First-principles data

We ran DFT (PBE) on 6R-CaSi2 in R-3m (started as R-3m (form 2)) (remark: doubtful: it includes the strain energy of another functional's geometry) and found that its energy per atom referenced to form 1 in space group R3̄m is -1.02 meV atom⁻¹.